Calculated properties

| compound | symmetry | theory | formation energy from the elements [eV per atom] |
|---|---|---|---|
| HfK2SeSnTe3 | Pm | SevenNet-l3i5 (machine-learned potential) | -0.9 |
| Cu4Mg2PtRu | I4/mmm | r2SCAN | -0.1 |